Simulation summary

Compound  Space group  Case  Functional  Remark  Result
TaLaC2  R-3m  -  PET-OMat-S (machine-learned potential)  -  elastic tensor component C44 119.8 GPa; VRH Poisson's ratio 0.241; longitudinal sound velocity v_l (polycrystalline) 5.765 km/s; polycrystalline transverse sound velocity 3.369 km/s; Debye temperature Θ_D from the average sound velocity 454.7 K
CuRhMoW  Pmmm  on the lattice of WMoRhPt  r2SCAN  without LO-TO splitting  maximum zone-center phonon frequency (no LO-TO splitting) 205 1/cm